Simulation summary

DD-PBE0 on HSE06 geometries predicts that a N-site vacancy in h-BN (space group P6_3/mmc, hexagonal) (at the measured lattice, charge 0, spin 1/2, about Cs symmetry, nucleus: B with 2 N at 1.44 Å, with the most spin) has a ¹¹B Fermi contact term A_iso of 273 MHz, an A_dip(¹¹B) (A∥ = A_iso + 2A_dip) of 20.3 MHz, a ¹¹B quadrupolar coupling constant C_Q of 3.28 MHz and a net unpaired spin inside the atomic Voronoi polyhedron of 0.370 electrons.